With HSE06 on r2SCAN geometries, we obtain for an O atom (bonded to 3 In and 1 Zn; 2.72 Å from the defect) at an O vacancy with one H 3.5 Å away (charge -1; as H on metal; the missing O was bonded to 1 Ga and 3 Zn; the metals nearest to the vacant site are Zn at 1.5 Å, Ga at 1.7 Å, Zn at 2.0 Å, In at 3.3 Å and Ga at 3.5 Å) in amorphous indium gallium zinc oxide with an atomic ratio of In:Ga:Zn = 3:2:1 (remark: such values missed their lab check; a learned potential made the glass; metals trap two of the electrons, and in HSE06 such forms are almost never as stable as charge +1) a nuclear quadrupole coupling constant C_Q of ¹⁷O of -2.95 MHz.

Calculations on the Au-Li pair (Au_Si–Li_i) in c-silicon (net spin 3 μB at charge +1 and 2 μB at charge 0) with r2SCAN meta-GGA (remark: the spin is unsure; a lower electronic state was found; such energies were too low in their lab check) yield a vertical emission energy for radiative electron capture at charge state +1 of 0.61 eV, a vertical photoionization energy for electron emission from charge state 0 of 0.75 eV and a vertical excitation energy from the VBM to the defect level, initial charge state +1 of 0.16 eV.

Calculations on a single adatom of Pt at a step of type A (square microfacet) on Ir(111) with DFT (PBEsol) yield a step attachment energy at the ascending step edge, relative to the terrace (negative if bound to the step) of -1.367 eV.

With RPBE on rescaled r2SCAN geometries, we obtain for a free-standing [100] NW (diameter 0.42 nm) of ZrSi2 (zirconium disilicide) (Cmcm, No. 63) (3 atoms per repeat, as ZrSi2, in a competing spin state with moments of up to 0.45 μB that sum to 0.47 μB) (remark: not checked against measurements; another spin state competes) a Sharvin conductance per unit area for current along the wire axis at 300 K of 1.02 ×10¹⁵ S/m².